Calculations on tetragonal Fe3MnSi8 in P4/mmm, #123 with r²SCAN yield a ΔEf of -0.20 eV per atom.